Calculated properties

formula	system	theory	remark	result
amorphous In-Zn oxide (In:Zn = 2:1)	Zn atom (bonded to 4 O; 2.98 Å from the defect) at interstitial H (charge +1; as a hydroxyl; nearest metals Zn at 2.4 Å, Zn at 2.6 Å, In at 2.7 Å, In at 2.9 Å and In at 2.9 Å)	r2SCAN	such values missed their lab check; a learned potential made the glass	⁶⁷Zn C_Q -23.1 MHz; electric-field-gradient (EFG) asymmetry η 0.17
initial complex formed between Ta(OH)I$_4$ and H$_2$O in the gas phase before protolytic cleavage to Ta(OH)$_2$I$_3$ and HI	in the singlet electronic state	ωB97X-D3(BJ)	-	H–I distance (bond formed in the reaction) 2.90 Å; H-I Mayer bond order (bond formed by the reaction) 0.00